crystal; case; theory; remark; result
a-SiO2 slab with 4.1 surface OH per nm²; "reaction O-H* + MoF6 → O-MoF5* + HF at a full inhibitor layer of acetic acid (bound by AcOH + OH* → C2H3O2* + H2O; 3.4 per nm²), A = 1.45 nm² per cell"; r2SCAN+rVV10; "not checked against measurements; one patch of a glass that a learned potential made; the slab has a lower form"; "transition-state energy (relative to the separated reactants) 1.51 eV; activation barrier (from the adsorbed state) 2.04 eV; reaction energy (from the separated reactants to the adsorbed products) 1.01 eV; reaction energy (from the separated reactants to the separated products) 0.88 eV"
amorphous Al2O3 with 7.2 OH per nm²; "reaction O-H* + MoO2Br2 → O-MoO2Br* + HBr at a full inhibitor layer of bis(dimethylamino)dimethylsilane (bound by SiMe2(NMe2)2 + H* → SiC4H12N* + C2H7N; 1.8 per nm²), 1.11 nm² cell"; optB88-vdW//r2SCAN+rVV10; "not checked against measurements; an unconfirmed saddle; one patch of a glass that a learned potential made; the slab has a lower form"; "transition-state energy (relative to the separated reactants) -0.40 eV; activation barrier (from the adsorbed state) 0.86 eV; shift of the transition-state energy by the inhibitor (inhibited less uninhibited surface, each at its best site) 0.55 eV"
pristine (100) surface of TiN; "reaction MoOCl4 → MoOCl3* + Cl* at a full inhibitor layer of pyridine (bound by pyridine → C5H4N* + ½ H2; 4.5 per nm²), A = 1.78 nm² per cell"; r2SCAN+rVV10; "not checked against measurements; its electronic state is in doubt"; "transition-state energy (relative to the separated reactants) -1.90 eV; shift of the transition-state energy by the inhibitor (inhibited less uninhibited surface, each at its best site) 3.56 eV"
amorphous phase of Si3N4; reaction Si-N + NH3 → Si-NH2 + H-N of one molecule with one Si-N bond, attack on Si bonded to 4 N, cleaving one typical 1.74 Å bond to N that links 3 Si, at 118° and 124° to that bond; r2SCAN+rVV10; "barely checked against measurements; a learned potential made the glass; other bonds change too; probably about 0.2 eV too low, to judge by coupled cluster on molecules; the highest of 2 saddles; the attacked bond doesn't fully break; a higher saddle may lie on the way"; transition-state energy (relative to the free gas and the empty glass) 3.06 eV
Ru(0001) (clean surface); "reaction HfI4 → HfI4* (between the inhibitors) at a full inhibitor layer of butanal (bound by butanal → C4H7O* + ½ H2; 3.8 per nm²), A = 1.57 nm² per cell"; rev-vdW-DF2//r2SCAN+rVV10; "not checked against measurements; the inhibitors move aside, over an unknown barrier; the top may be a constrained point on the way into the layer"; "transition-state energy (relative to the separated reactants) -0.26 eV; activation barrier (from the adsorbed state) 0.28 eV"
W(110) (clean surface); "reaction Hf(MeCp)2Me(OMe) → Hf(MeCp)2(OMe)* + Me* (Hf(MeCp)2Me(OMe) = methoxo(methyl)bis(methylcyclopentadienyl)hafnium) at a full inhibitor layer of butanal (bound by butanal → C4H7O* + ½ H2; 4.0 per nm²), less one molecule per cell,, A = 1.48 nm² per cell"; rev-vdW-DF2//r2SCAN+rVV10; "not checked against measurements; from a constrained structure, not a true saddle; the inhibitors move aside, over an unknown barrier"; "transition-state energy (relative to the separated reactants) 2.22 eV; activation barrier (from the adsorbed state) 3.16 eV; shift of the transition-state energy by the inhibitor (inhibited less uninhibited surface, each at its best site) 4.76 eV"